Simulation summary

At the PET-OMat-S+D3(BJ) (machine-learned potential) level, Rb$_{2}$KNb$_{3}$O$_{9}$ [#156] (at 12 GPa) shows an atomic volume of 12.6 Å³ per atom.

According to r²SCAN+rVV10, Rh$_{6}$CoNiAl$_{8}$ [#139] (+3% biaxial strain in the (001) plane) has an atomic volume of 13.2 Å³ per atom.

According to DFT-PBEsol, Ga$_{4}$N$_{2}$PAs [#8] has an atomic volume of 16.1 Å³ per atom.

According to MACE-MPA-0 (machine-learned potential), Fe$_{3}$InSn$_{2}$ [#191] (remark: not the ground state) has an atomic volume of 18.1 Å³ per atom.

At the DFT-r2SCAN level, Nb2TiWC4 [P3m1] shows an atomic volume of 12.7 Å³ per atom.

According to HSE12s, Sr3PbCu2O6 [P-1] (P-1 order with 39% unlike pairs) (remark: doubtful: the cell isn't fully relaxed) has an atomic volume of 14.7 Å³ per atom.

According to DFT-r2SCAN, ScY$_{2}$AlGaN$_{5}$ [#8] has an atomic volume of 14.0 Å³ per atom.

According to DFT-r2SCAN, molybdenum monocarbide (MoC) [#194] has an atomic volume of 12.0 Å³ per atom.

At the SevenNet-0 (machine-learned potential) level, La$_{6}$CuAuAl$_{6}$Si$_{4}$ [#189] shows an atomic volume of 22.3 Å³ per atom.

According to DFT-PBEsol, V$_{3}$Mn$_{3}$Sb$_{2}$ [#155] has an atomic volume of 13.5 Å³ per atom.

At the DFT-PBEsol level, Pt$_{3}$Ag$_{5}$ [#123] shows an atomic volume of 15.9 Å³ per atom.

According to PET-OMat-S (machine-learned potential), GdCoAl$_{5}$ [#123] has an atomic volume of 17.5 Å³ per atom.

At the PET-OMAD-S (machine-learned potential) level, Hg3PI3 [Pm] shows an atomic volume of 35.3 Å³ per atom.

According to DFT-PBEsol, TiIrCuAl5 [P3m1] (+1% biaxial strain in the (0001) plane) has an atomic volume of 15.4 Å³ per atom.

According to DFT-PBEsol, ReB3 [R-3m] (+1.5% biaxial strain in the (0001) plane) has an atomic volume of 9.2 Å³ per atom.

According to DFT-PBEsol, Pb$_{4}$GeS$_{2}$Se$_{3}$ [#160] has an atomic volume of 25.9 Å³ per atom.